Simulation summary

r2SCAN+rVV10 on rev-vdW-DF2 geometries gives an ordered monolayer of the alkyne C14H26 (R-C≡CH → RCC* + ½ H2, R = dodecyl) on clean copper (111) surface (areal density 4.55 nm⁻², 1-molecule supercell) (remark: this kind of calculation missed its lab check; such changes were mostly too negative) a change in work function after coating (Δφ) of -2.11 eV.